{"formula": "Ru2ZrHfSb2", "sg": "R3m, rhombohedral", "case": "(11-20) surface plane, film 6.6 angstroms in thickness", "xc": "PET-OMAD-S (machine-learned potential)", "remark": "doubtful: the cell's symmetry or starting geometry may have kept it from a lower structure", "surface energy [J/m²]": 1.5}
{"formula": "B2NP", "sg": "P3m1, trigonal", "case": "(11-20) surface plane, film 8.6 angstroms in thickness", "xc": "DFT-PBE", "remark": "doubtful: it includes the strain energy of another functional's geometry", "surface energy [J/m²]": -0.2}